| Formula | Space group | Theory | Result |
|---|---|---|---|
| bismuth scandium chromium oxide (Bi2ScCrO6) | P2_1/c | r²SCAN+U shifted to the HSE06 gap | refractive index n along [010] at λ = 589 nm 2.53; refractive index (589 nm, nearly ⊥ ab plane) 2.55; refractive index n at 8° from [100] (λ = 589 nm) 2.57 |
| NbV5(PO4)6 | P1 | r²SCAN+U shifted to the HSE06 gap | refractive index n at 56° from [100] (λ = 589 nm) 1.91; index of refraction at 58° to the b-axis for a wavelength of 589 nm 1.95; index of refraction at 35° to the b-axis for a wavelength of 589 nm 2.20 |
| Fe2BP3O12 | P63/m | r²SCAN+U shifted to the HSE06 gap | RI at 589 nm (polarization ⊥ c) 1.77; index of refraction for c-polarized light (589 nm) 1.79 |
| SrCaCo(PO4)2 | P-1 | r²SCAN+U shifted to the HSE06 gap | index of refraction at 7° to the b-axis for a wavelength of 589 nm 1.68; refractive index n at 37° from [100] (λ = 589 nm) 1.70; refractive index n at 56° from [100] (λ = 589 nm) 1.71 |